Calculated properties

Crystal, Symmetry, System, Functional, Remark, Result, experiment
SrTiO3, R-3, -1.5% biaxial strain in the (10-10) plane, r²SCAN, -, ε(0) 15.9, "unstrained SrTiO3 (cubic, Pm-3m): static permittivity 300"
MgLa2VO6, R-3, -, PBEsol+U, -, largest single-site spin moment (m_max) 0.952 μ_B, -
ScAuSe2, P-3m1, -, PBEsol, without LO-TO splitting, highest-frequency Γ mode without LO–TO splitting 234 1/cm, -
Y2RuP, Amm2, -, BEEF-vdW, -, formation energy per atom -0.91 eV/atom, -
RbNaCd2P2, P4mm, -, r²SCAN, -, CBM effective mass 0.11 m_0, -
Mo2Si2C, P63/mmc, -, r²SCAN, -, "mass per unit volume 6.199 g/cm3; mean nearest-neighbor separation 2.203 angstrom; unit-cell edge length a 3.122 angstrom; cell length c 16.50 angstrom; ⟨d_NN⟩ (Si site, 10-fold coordination) 2.875 angstrom", -
ScZnAlO4, R3m, +2.4% uniaxial strain along [0001], r²SCAN, -, "calculated direct gap E_g,dir 3.667 eV", -
Ba2AgAuO4, C2/m, +2.25% shear strain between [100] and [001], PET-OMAD-S (machine-learned potential), -, wavenumber of the lowest-lying optical phonon at the Brillouin zone centre (negative if imaginary) 30.22 1/cm, -
In5Al2As4P3, R3m, +6.75% shear strain between [1-100] and [0001], PBEsol, -, calculated band gap E_g 0.21 eV, -
LaRhGa3, I4mm, on the lattice of LaRhSi3, PET-OMAD-S (machine-learned potential), without LO-TO splitting, highest-frequency Γ mode without LO–TO splitting 305 1/cm, -
ScVB4, Immm, -, SevenNet-l3i5 (machine-learned potential), without LO-TO splitting, highest-frequency Γ mode without LO–TO splitting 879 1/cm, -
ordered Sn0.2Si0.8C, P3m1, -, r²SCAN, -, atomic volume 11.4 Å^3/atom, -
Li5PTe, P4/mmm, -, PBEsol, -, Θ_D (elastic) 421.4 K, -
In2GaF5, I4mm, -, HSE06, -, calculated band gap E_g 3.35 eV, -
CaMg2Cd2, I4/mmm, -, LAK, -, DOS near E_F (about ±0.2 eV) 0.512 states/eV per atom, -
Cd2Zn4SeS5, P1, +3% uniaxial strain along [001], r²SCAN, -, total energy per atom referenced to zero strain 4.691 meV atom⁻¹; uniaxial stress (tension positive) 2.336 GPa, -
RuP, Cmcm, -, PET-OMAD-S (machine-learned potential), -, atomic volume 14.9 Å^3/atom, -
MgGa2SiO6, I4/m, -, MS-PBEl, -, formation energy per atom -1.76 eV/atom, -
Al4P3N, Pm-3m, -, PET-OMat-S (machine-learned potential), -, formation energy per atom -0.20 eV/atom, -
Nb2Ni, I4/mcm, -, AM05, -, DOS near E_F (about ±0.2 eV) 1.180 states/eV per atom, -
BaCu2S2, I41/amd, -, LC-ωPBE, -, "calculated direct gap E_g,dir 7.365 eV", "BaCu2S2 (α, Pnma): band gap 2.3 eV"
Hf2ZrNi, P4/mmm, -, SevenNet-0 (machine-learned potential), -, formation energy per atom -0.24 eV/atom, -
NS, P21/c, -, PBEsol+D4, without LO-TO splitting, highest-frequency Γ mode without LO–TO splitting 939 1/cm, -
CaZnAl4, F-43m, -, mBEEF, -, DOS near E_F (about ±0.2 eV) 0.428 states/eV per atom, -
CdGa4Bi4S, R3m, -, BEEF-vdW, doubtful: it includes the strain energy of another functional's geometry, formation energy per atom -0.10 eV/atom, -
OsP4, C2221, -, LAK, -, atomic volume 15.9 Å^3/atom, -
RbTl2NbSe4, I-42m, -, r²SCANh, -, atomic volume 32.9 Å^3/atom, -
Cd4SnSiO8, I-4, -, PBEsol, without LO-TO splitting, highest-frequency Γ mode without LO–TO splitting 855 1/cm, -
AlGaSe5, I-4, at 1 GPa, MS0, -, atomic volume 24.7 Å^3/atom, -
SnSe2O6, P21/c, -, r²SCAN, -, atomic volume 15.0 Å^3/atom, -
FePtCu2, P4mm, -, PET-OMat-S (machine-learned potential), -, wavenumber of the lowest-lying optical phonon at the Brillouin zone centre (negative if imaginary) 103.4 1/cm, -
LaZr2Ir2, I4/mmm, -, vdW-DF2, -, DOS near E_F (about ±0.2 eV) 0.838 states/eV per atom, -